Computed values

a-InGaZnO4 cooled at a rate of 3 × 10¹² K/s, Zn atom (bonded to 4 O at 1.96 to 2.00 Å), defect-free, melt-quenched sample 1 by r²SCAN (remark: such values missed their lab check; a learned potential made the glass) => nuclear quadrupole coupling constant C_Q of ⁶⁷Zn 16.4 MHz, asymmetry ηQ of the quadrupole coupling tensor 0.88